compound; system; method; remark; N 1s BE shift relative to N coordinated to 2 C and one Si in tris(dimethylamino)silane (TDMAS) vapor [eV]
clean amorphous InGaZnO₄ surface; "N atom (bonded to 2 C and Si, and to Ga of the surface; one of 2 alike) of intact adsorbed SiH(NMe2)3, coverage 0.86 × 10¹⁴ cm⁻²"; HSE06 ΔSCF on r2SCAN+rVV10 geometries; "not checked against measurements; one small patch, and a learned potential made the glass; at best metastable, as a reacted form is lower; a bond of the surface opens"; 1.37